Calculated properties

K2NaSb (space group Cmcm, orthorhombic) by HSE06 -> theoretical least direct gap 0.83 eV, density 2.34 g/cm³, energy above competing phases 51 meV/atom